DFT results

PET-OMat-S (machine-learned potential) gives RuNiSi2 (Pmn21, no. 31) an atomic volume of 13.0 Å3/atom. DFT (LDA) gives NbWS2Se2 (Pm) (1 + 1 superlattice) (remark: doubtful: it includes the strain energy of another functional's geometry) a ΔEf of -0.92 eV/atom. rVV10 predicts that a sheet of CrSe2 (two layers, parallel, Se over Cr) has an electron work function of 5.71 eV. DFT-PBE predicts that ordered K0.5Li0.5TaO3 (R3, no. 146) has a computed energy band gap of 2.96 eV. PBE+D3(BJ) gives a 2D sheet of WSSe (180°-twisted bilayer, S-on-W stacking) (remark: doubtful) an electron affinity of 3.29 eV. DFT-r2SCAN gives ordered LiBr0.5Cl0.5 (R-3m, no. 166) (1/1 superlattice) an atomic volume of 18.6 Å3/atom. DFT-PBEsol gives BaPBr (Cc) a density of 4.347 g cm⁻³, an avg. NN distance rNN of 2.703 Å, a cell length a of 9.493 Å, a unit-cell parameter b of 4.822 Å, a c-axis lattice parameter of 9.299 Å and a β (conventional cell) of 117.0 °. DFT-r2SCAN gives CsSnClI2 (P4/mmm, no. 123) a directional harmonic mean hole mass ⟨1/mh*⟩⁻¹ of 0.053 m0.